reaction Rh(acac)(cod)* + O* → Rh(CH3C(O)CHC(CH2)O)(cod)* + OH* on Rh(111) precovered with 5.1 O per nm², 1.57 nm² cell, acac: acetylacetonate, cod: 1,5-cyclooctadiene / RPBE//rev-vdW-DF2 / ETS − EIS, with the reactants adsorbed separately as the initial state: 0.72 eV